DFT results

Q: What does PET-OMat-S (machine-learned potential) give for Zr3Pd2Ni2Bi2P2 (space group Pm, #6)?
A: The formation energy per atom is -0.66 eV atom⁻¹.

Task: estimate the r²SCAN result for Pb3Si (space group Pmma, #51).
Answer: formation energy per atom 0.33 eV atom⁻¹

Task: estimate the r²SCAN+rVV10 result for AlAg3 (space group Pm-3m, #221).
Answer: formation energy per atom -0.03 eV atom⁻¹

Q: What does SOGGA give for Sr2Lu2O5 (space group P4/mmm)?
A: The formation energy per atom is -3.04 eV atom⁻¹.

Q: What does MS-B86bl give for SrBi2S4 (space group Cmcm, #63) (remark: doubtful: it includes the strain energy of another functional's geometry)?
A: The formation energy per atom is -0.79 eV atom⁻¹.

Q: What does PET-OMat-S (machine-learned potential) give for Sc2MnCo3 (space group P-3m1)?
A: The formation energy per atom is -0.23 eV atom⁻¹.

Q: What does PET-MAD-S 1.6 (machine-learned potential) give for Ge2H2Cl4 (space group P21/c, #14) (remark: doubtful: it includes the strain energy of another functional's geometry)?
A: The formation energy per atom is -0.65 eV atom⁻¹.

Q: What does PET-OMat-S (machine-learned potential) give for NbAg4 (space group C2/m, #12)?
A: The formation energy per atom is 0.28 eV atom⁻¹.

Task: estimate the r²SCAN result for Ba2UP2O10 (space group C2/m, #12).
Answer: formation energy per atom -3.10 eV atom⁻¹

Task: estimate the r²SCAN result for CsCl-type CdLa (space group Pm-3m, #221).
Answer: formation energy per atom -0.38 eV atom⁻¹

Task: estimate the GGA-PBEsol result for Sn2Cd3Se3Te2 (space group R3m).
Answer: formation energy per atom -0.28 eV atom⁻¹

Task: estimate the PET-OMat-S (machine-learned potential) result for In5N3As2 (space group C2, #5).
Answer: formation energy per atom 0.04 eV atom⁻¹

Q: What does HSE give for MnNb2S4Se2 (space group P3m1, #156) (FM ordering) (remark: doubtful: it includes the strain energy of another functional's geometry)?
A: The formation energy per atom is -0.90 eV atom⁻¹.

Q: What does r²SCAN give for Ga4AlBAs6 (space group P3m1, #156)?
A: The formation energy per atom is -0.32 eV atom⁻¹.

Q: What does SCAN give for Sn3Pb2Si3 (space group P3m1, #156) (remark: doubtful: it includes the strain energy of another functional's geometry)?
A: The formation energy per atom is 0.28 eV atom⁻¹.

Q: What does rev-vdW-DF2 give for MoTi4N5 (space group I4/mmm, #139) (remark: doubtful: it includes the strain energy of another functional's geometry)?
A: The formation energy per atom is -1.66 eV atom⁻¹.

Q: What does r²SCAN give for PdNi2CuIn6 (space group Pm, #6)?
A: The formation energy per atom is -0.25 eV atom⁻¹.

Task: estimate the RPA@PBEsol result for Cr3Pt (space group Pm-3m, #221) (remark: doubtful: it includes the strain energy of another functional's geometry).
Answer: formation energy per atom -0.02 eV atom⁻¹

Task: estimate the AM05 result for SrPdS (space group I41md, #109) (remark: doubtful: it includes the strain energy of another functional's geometry).
Answer: formation energy per atom -1.18 eV atom⁻¹

Q: What does rMS-RPBEl give for Ba3Mg4La (space group P4/mmm, #123) (remark: doubtful: it includes the strain energy of another functional's geometry)?
A: The formation energy per atom is -0.05 eV atom⁻¹.

Q: What does HSE give for Ag2Te3 (space group Immm, #71) (remark: doubtful: it includes the strain energy of another functional's geometry)?
A: The formation energy per atom is 0.01 eV atom⁻¹.

Q: What does SevenNet-l3i5+D3(BJ) (machine-learned potential) give for Ag4SF2 (space group I4/mmm, #139)?
A: The formation energy per atom is -0.48 eV atom⁻¹.

Task: estimate the LDA result for Hf3TaAu8 (space group Immm, #71) (remark: doubtful: it includes the strain energy of another functional's geometry).
Answer: formation energy per atom -0.41 eV atom⁻¹

Task: estimate the r²SCAN+SOC result for Ta2W3Mo2 (space group R-3m, #166) (remark: doubtful: it includes the strain energy of another functional's geometry).
Answer: formation energy per atom -0.13 eV atom⁻¹